Calculated properties

zinc blende gallium monoarsenide, point defect Au_Ga, charge 0, spin 1, about C3v symmetry, nucleus: As with 4 Ga at 2.45 to 2.47 Å, 6.19 Å from the atom with the most spin, mean of 6 alike / PBEsol on HSE06 geometries (remark: the ground state is unsure; sensitive to the k-mesh; the isotropic part lacks core polarization; in a test radical the isotropic part was over 25% off the all-electron value) / isotropic hyperfine coupling to arsenic-75 10.2 MHz / b(⁷⁵As) (anisotropic hf term, A∥ = a + 2b) 7.71 MHz
wurtzite gallium mononitride, (As_N + Mn_Ga) complex, charge -1, spin 5/2, about C3v symmetry, nucleus: As with 3 Ga at 2.25 Å and 1 Mn at 2.35 Å, part of the defect, 2.35 Å from the atom with the most spin / DD-PBE0 on HSE06 geometries (remark: the isotropic part lacks core polarization) / isotropic hyperfine coupling to arsenic-75 39.9 MHz / b(⁷⁵As) (anisotropic hf term, A∥ = a + 2b) 1.21 MHz
4H-carborundum, (As_Si + Mg_Si) complex, 4H polytype, charge +1, spin 1, on the hexagonal site of Si and the quasi-cubic site of Si, about Cs symmetry, nucleus: As with 4 C at 1.87 to 1.94 Å, part of the defect, 5.0 Å from the atom with the most spin / r²SCAN on HSE06 geometries (remark: the isotropic part lacks core polarization; in a test radical the isotropic part was over 25% off the all-electron value) / isotropic hyperfine coupling to arsenic-75 0.28 MHz / b(⁷⁵As) (anisotropic hf term, A∥ = a + 2b) 0.62 MHz